First-principles data

Calculations on SnGeO4 (Pmn21) with GLLB-SC yield an electron band mass of 0.23 m0.
With PBEsol, we obtain for ScCu2GaO4 (P-3m1) an electron band mass of 0.46 m0.
Calculations on 6H-ZnSe with RPBE yield an electron band mass of 0.11 m0. When ZnSe (cubic, F-43m) is measured, the electron mass is 0.17 m_e.
Calculations on InAlMgO4 (R3m) (+4.5% shear strain between [11-20] and [0001]) with r2SCAN+D3(BJ)-ATM yield an electron band mass of 0.32 m0.
Calculations on ScBi2InO6 (R-3) with mBJ yield an electron band mass of 0.60 m0.
With PBEsol, we obtain for Hf3ZrO8 (Amm2) an electron band mass of 0.90 m0.
With r2SCAN, we obtain for Al3B5N8 (Cm) an electron band mass of 0.40 m0.
With PBEsol, we obtain for Cd2Zn6S7Se (Cm) an electron band mass of 0.15 m0.
With PBE, we obtain for Ca2AsF (P-3m1) (remark: doubtful: the gap is so narrow that the bands may be inverted) an electron band mass of 0.12 m0.
Calculations on MgZnSSe (P3m1) (at 6 GPa) with PBEsol yield an electron band mass of 0.19 m0.
With PBE, we obtain for orthorhombic LaTaO4 (+3% biaxial strain in the (001) plane) (remark: doubtful) an electron band mass of 1.25 m0.
Calculations on InAl2GaS6 (R3) with revPBE (remark: doubtful) yield an electron band mass of 0.17 m0.